| crystal | space group | system | method | remark | total magnetic moment per atom [μ_B/atom] |
|---|---|---|---|---|---|
| cubic Cs2NpBr6 | Fm-3m, no. 225 | - | PBEsol | not the ground state; doubtful: a reported test of magnetic order or of stability may not show what is said of it | 0.3 |
| paramontroseite VO2 | - | under uniaxial strain of -1% in the [001] direction | HSE06 | - | 0.3 |
| cubic WRuCo4 | F-43m, no. 216 | - | LDA | - | 0.3 |
| triclinic FeGe2F6 | P-1, no. 2 | ε_biax = -3% in the (001) plane | rev-vdW-DF2 | - | 0.4 |
| rhombohedral FeZnSn2O6 | R3, no. 146 | - | r2SCAN | - | 0.4 |
| hexagonal Mn3ZnGe2 | P6/mmm, no. 191 | - | HSE06 | - | 1.5 |
| rhombohedral UB2C | R-3m, no. 166 | - | r2SCAN | - | 0.5 |
| tetragonal Ti2MnFeIr2Al2 | P-4m2, no. 115 | - | rVV10 | - | 0.1 |
| trigonal VPt4SSe9 | P3m1, no. 156 | - | optB88-vdW | - | 0.1 |
| trigonal Fe2Co | P-3m1, no. 164 | ε_biax = -1.2% in the (0001) plane | PBEsol | - | 2.3 |
| cubic EuCoZn3 | Pm-3m, no. 221 | - | PBEsol | - | 1.4 |
| cubic RhFe7 | Fm-3m, no. 225 | - | r2SCAN-L | - | 2.5 |